## Co4Cu5Ni [P2/m]
DFT-r2SCAN results
density of states within about 0.2 eV of the Fermi level: 0.651 states/eV per atom
spin polarisation near the Fermi level: -54.99 %
largest spin moment on one atom: 1.925 μB

## monoclinic CuPt [C2]
DFT-PBEsol results
energy of formation: -0.11 eV/atom

## hexagonal Rh5Ca [P6/mmm]
PET-OMat-S (machine-learned potential) results
bulk modulus: 154 GPa

## alpha-Fe2O3 [R-3c], 10 GPa
DFT-r2SCAN results
remark: doubtful: the run may have ended in a false, metastable or unconverged electronic or spin state
lattice constant a: 4.731 Å
lattice constant c: 13.02 Å
density: 6.306 g/cm³
mean distance to the nearest neighbour: 1.868 Å
shortest distance from O to its first shell of neighbours: 1.868 Å
longest distance from O to its first shell of neighbours: 1.937 Å
measured: Fe2O3 (haematite, R-3c) at ambient pressure: density = 5.2 g/cm³; Fe2O3 (hematite, R-3c) at ambient pressure: a = 5.04, c = 13.76 Å